| Formula | Space group | Method | Adsorption energy of NH by RPBE [eV] | Adsorption energy of NH2 by RPBE [eV] | Adsorption energy of NH less that of NH2 by RPBE [eV] |
|---|---|---|---|---|---|
| ScCoSi (101) | #62 | RPBE | -0.83 | -1.04 | 0.21 |
| Pa2ZrN3 (10-12) | #164 | RPBE | -0.46 | -0.98 | 0.52 |